Ba4InGa (space group P4/mmm); r2SCAN+rVV10; density 4.52 g/cm³